DFT results

short-circuited TiN(111)/Pca2_1-Hf0.5Zr0.5O2(001)/TiN(111) heterostructure with each electrode terminated by its Ti plane, 8 cation planes thick, ordered alloy, rock-salt TiN strained to fit the film, abrupt single-domain model, polarization counted from cubic fluorite, polarized from bottom to top, with one O vacancy between cation planes 5 and 6 from the bottom, on a site that is fourfold in the bulk, one per 79 Å², neutral cell / r²SCAN+rVV10 (remark: not checked against measurements; the film became distorted at an interface) / relaxed vacancy–Zr nearest-neighbor distance: 2.13 Å / relaxed vacancy–O nearest-neighbor distance: 2.41 Å / relaxed vacancy–Hf nearest-neighbor distance: 2.21 Å
a shorted capacitor of polar (Pca21) Hf0.5Zr0.5O2 (001) between Mo(110) electrodes, 8 cation planes thick, ordered alloy, bcc Mo strained to fit the film, abrupt single-domain model, polarization counted from cubic fluorite, polarized from bottom to top, with one O vacancy between cation planes 1 and 2 from the bottom, on a site that is fourfold in the bulk, one per 79 Å², neutral cell / r²SCAN+rVV10 (remark: not checked against measurements; the defect is spread over several sites) / relaxed vacancy–Zr nearest-neighbor distance: 2.26 Å / relaxed vacancy–O nearest-neighbor distance: 1.60 Å / relaxed vacancy–Hf nearest-neighbor distance: 2.35 Å
short-circuited Rh(111)/Hf0.5Zr0.5O2(111)/Rh(111) capacitor with the film in the ferroelectric Pca2_1 phase, 6 cation planes thick, ordered alloy, fcc Rh strained to fit the film, abrupt single-domain model, polarization counted from cubic fluorite, polarized from bottom to top, with one O vacancy just under cation plane 6 from the bottom (by its place in the cubic fluorite), on a site that is threefold in the bulk, one per 45 Å², neutral cell / r²SCAN+rVV10 (remark: not checked against measurements) / relaxed vacancy–Zr nearest-neighbor distance: 2.20 Å / relaxed vacancy–O nearest-neighbor distance: 2.10 Å / relaxed vacancy–Hf nearest-neighbor distance: 2.14 Å
slab of Pca2_1 Hf0.5Zr0.5O2(001) in contact on both sides with the Co face of short-circuited CoSi2(001) electrodes, 8 cation planes thick, ordered alloy, fluorite-type CoSi2 strained to fit the film, abrupt single-domain model, polarization counted from cubic fluorite, polarized from bottom to top, with one O moved from the film's outermost layer into the electrode at the bottom interface, one per 53 Å², neutral cell / r²SCAN+rVV10 (remark: not checked against measurements; the electrode is strained by up to 5.1%) / relaxed vacancy–Zr nearest-neighbor distance: 2.03 Å / relaxed vacancy–Si nearest-neighbor distance: 2.43 Å / relaxed vacancy–O nearest-neighbor distance: 2.30 Å / relaxed vacancy–Hf nearest-neighbor distance: 2.20 Å / relaxed vacancy–Co nearest-neighbor distance: 1.79 Å / distance from the moved O to the nearest Si (after relaxation): 1.68 Å
short-circuited Pt(111)/Hf0.5Zr0.5O2(111)/Pt(111) capacitor with the film in the ferroelectric Pca2_1 phase, 6 cation planes thick, ordered alloy, fcc Pt strained to fit the film, abrupt single-domain model, polarization counted from cubic fluorite, polarized from bottom to top, with one O vacancy in the outermost layer at the bottom interface, one per 45 Å², neutral cell / r²SCAN+rVV10 (remark: not checked against measurements; an electrode reconstructed) / relaxed vacancy–Zr nearest-neighbor distance: 1.96 Å / relaxed vacancy–Pt nearest-neighbor distance: 1.55 Å / relaxed vacancy–O nearest-neighbor distance: 2.17 Å / relaxed vacancy–Hf nearest-neighbor distance: 2.25 Å